formula	symmetry	system	functional	substitution energy E_sub [eV]
Zr3GeO8	I-42m	Ru substituting for Ge, 1 in 4	HSE06	3.7